3R-stacked bilayer WS2 (AbA BcB), out-of-plane pressure of 2 GPa, stacking labeled bottom to top, anions in uppercase
functional: rev-vdW-DF2 with spin-orbit coupling
remark: not checked against measurements
valence band edge Ev at the zone centre relative to the vacuum above the top surface: -5.451 eV
VBM weight on layer 1 from the bottom: 46 %
VBM weight on layer 2 from the bottom: 54 %
energy of the conduction band bottom at 0.53 of the Γ-to-K line with the top-side vacuum level set to zero: -4.319 eV
projected weight of the lowest-energy conduction band state on layer 1 from the bottom: 66 %
projected weight of the lowest-energy conduction band state on layer 2 from the bottom: 34 %